Simulation summary

Formula	Space group	System	lab value	Theory	Remark	E_f [eV/atom]
intermetallic LaYBi	P4/nmm	-	-	BEEF-vdW	doubtful: it includes the strain energy of another functional's geometry	-0.7
zirconium platinum germanide ZrPtGe	Pnma	-	-	PET-OMat-S (machine-learned potential)	-	-1.0
TiCoPtGa	I-4m2	-	-	SCAN+rVV10	doubtful: it includes the strain energy of another functional's geometry	-0.8
intermetallic Pt₅In₂	Cccm	-	-	r2SCAN	-	-0.4
BaMnWO6	P312	-	-	PBEsol	-	-2.4
NbMoC2	P-62m	-	-	WC	-	-0.2
strontium palladium arsenide Sr₃Pd₂As₃	Cmcm	-	-	HSE06	doubtful: it includes the strain energy of another functional's geometry	-1.1
intermetallic PdAl₂	Fm3̄m	-	-	LDA	doubtful: it includes the strain energy of another functional's geometry	-0.7
AsLiSSe	Cm	-	-	PBEsol	-	-0.6
Cu2CoIrS4	Pm	-	-	LDA	-	-0.4
BiKSTe	R3m	-	-	r2SCAN+D3(BJ)+SOC	doubtful: it includes the strain energy of another functional's geometry	-0.8
intermetallic Mn₃ReAl₂	Amm2	-	-	PBEsol	doubtful: it relaxed to a cell whose proportions differ from the given one's by over 8%	-0.3
magnesium zinc silver fluoride MgZnAgF₅	Cmc2₁	-	-	PBEsol	-	-2.4
mercury sulfide	Pmmn	-	HgS (phase not stated): formation enthalpy = -13.9 kcal/mol (298 K)	PBEsol	-	-0.1
barium lanthanum yttrium oxide Ba₃La₃YO₉	R3	-	-	SevenNet-l3i5 (machine-learned potential)	-	-3.1
GaGeSe	R3̄m	two-dimensional structure, 1 monolayer	-	SCAN+rVV10	doubtful: it includes the strain energy of another functional's geometry	-0.4